DFT results

Crystal	Space group	System	Functional	Remark	Result
Ba4Br2PdPt	#10	neutral Ba vacancy defect (next to 3 Br, 1 Pd and 2 Pt), supercell size: 32 atoms	r2SCAN+SOC	-	density of states within about 0.4 eV of the Fermi level 0.505 states/eV per atom
MgPd4Sn2Sr	#166	(11-20) slab, 11.3 Å slab	r2SCAN+D3(BJ)-ATM	doubtful	density of states within about 0.2 eV of the Fermi level 0.442 states/eV per atom